Simulation summary

Compound  Symmetry  Method  Result
Sc4AuSiN  Cmcm  r2SCAN meta-GGA  N 2p orbital occupancy per atom 4.2; centroid of the occupied N 2p PDOS (EF = 0) -4.18 eV
tetragonal Y2ScAuO  P4/mmm, No. 123  r2SCAN meta-GGA  Y 4d orbital occupancy per atom 2.1; centroid of the occupied Y 4d PDOS (EF = 0) -2.14 eV; Sc 3d orbital occupancy per atom 1.7; centroid of the occupied Sc 3d PDOS (EF = 0) -1.80 eV; Au 5d orbital occupancy per atom 9.5; centroid of the occupied Au 5d PDOS (EF = 0) -4.62 eV
triclinic K2Ca3Si3O10  P-1, No. 2  r2SCAN meta-GGA  K 3p orbital occupancy per atom 6.0; normalized first moment of the occupied K 3p projected density of states about the VBM -12.05 eV; Si 3p orbital occupancy per atom 0.9; normalized first moment of the occupied Si 3p projected density of states about the VBM -4.21 eV; O 2p orbital occupancy per atom 5.3; normalized first moment of the occupied O 2p projected density of states about the VBM -2.51 eV
rhombohedral Ba12Ga7O  R-3, No. 148  r2SCAN meta-GGA  Ba 5p orbital occupancy per atom 5.9; centroid of the occupied Ba 5p PDOS (EF = 0) -14.23 eV; Ga 4s orbital occupancy per atom 1.5; centroid of the occupied Ga 4s PDOS (EF = 0) -5.49 eV; Ga 4p orbital occupancy per atom 2.9; centroid of the occupied Ga 4p PDOS (EF = 0) -0.87 eV
rhombohedral Ti2Rh3Sn2  R3m, No. 160  r2SCAN meta-GGA  Sn 5p orbital occupancy per atom 2.9; centroid of the occupied Sn 5p PDOS (EF = 0) -3.85 eV
hexagonal SrBi4Si3O13  P63, No. 173  r2SCAN meta-GGA  Bi 6s orbital occupancy per atom 1.8; normalized first moment of the occupied Bi 6s projected density of states about the VBM -7.94 eV; Bi 6p orbital occupancy per atom 1.3; normalized first moment of the occupied Bi 6p projected density of states about the VBM -3.72 eV; Si 3p orbital occupancy per atom 0.9; normalized first moment of the occupied Si 3p projected density of states about the VBM -4.22 eV
cubic Pd2CuBi  Fm-3m, No. 225  r2SCAN meta-GGA  Pd 4d orbital occupancy per atom 9.4; centroid of the occupied Pd 4d PDOS (EF = 0) -3.03 eV; Cu 3d orbital occupancy per atom 9.8; centroid of the occupied Cu 3d PDOS (EF = 0) -2.35 eV; Bi 6s orbital occupancy per atom 1.7; centroid of the occupied Bi 6s PDOS (EF = 0) -11.32 eV
trigonal CsNaHgF6  P312, No. 149  r2SCAN meta-GGA  Cs 5p orbital occupancy per atom 6.0; normalized first moment of the occupied Cs 5p projected density of states about the VBM -4.43 eV; Hg 5d orbital occupancy per atom 9.3; normalized first moment of the occupied Hg 5d projected density of states about the VBM -5.42 eV; F 2p orbital occupancy per atom 5.6; normalized first moment of the occupied F 2p projected density of states about the VBM -1.66 eV
tetragonal Zr2NiRu  P4/mmm, No. 123  r2SCAN meta-GGA  Zr 4d orbital occupancy per atom 3.0; centroid of the occupied Zr 4d PDOS (EF = 0) -2.66 eV; Ni 3d orbital occupancy per atom 8.8; centroid of the occupied Ni 3d PDOS (EF = 0) -2.45 eV; Ru 4d orbital occupancy per atom 7.4; centroid of the occupied Ru 4d PDOS (EF = 0) -2.81 eV
hexagonal Y3RhPt2Zn3  P-62m, No. 189  r2SCAN meta-GGA  Zn 3d orbital occupancy per atom 10; centroid of the occupied Zn 3d PDOS (EF = 0) -7.31 eV
A15 Nb3Bi  -  r2SCAN meta-GGA  Nb 4d orbital occupancy per atom 4.4; centroid of the occupied Nb 4d PDOS (EF = 0) -1.88 eV; Bi 6s orbital occupancy per atom 1.4; centroid of the occupied Bi 6s PDOS (EF = 0) -12.14 eV; Bi 6p orbital occupancy per atom 3.3; centroid of the occupied Bi 6p PDOS (EF = 0) -4.16 eV
RbH3P2O6  P-1  r2SCAN meta-GGA  Rb 4p orbital occupancy per atom 6.0; normalized first moment of the occupied Rb 4p projected density of states about the VBM -8.41 eV; H 1s orbital occupancy per atom 0.4; normalized first moment of the occupied H 1s projected density of states about the VBM -7.74 eV; P 3p orbital occupancy per atom 1.5; normalized first moment of the occupied P 3p projected density of states about the VBM -5.36 eV